Crystal  Symmetry  Functional  Bulk modulus [GPa]  Shear modulus [GPa]  Young's modulus [GPa]
Ra2RuH6  Fm-3m, No. 225  r2SCAN+rVV10  43  20  53